Calculations on CuNiScY (No. 38) with r2SCAN yield a width of hyperbolic range of 0.00 eV and a mean interband ε2 from 800 to 2500 nm of 39.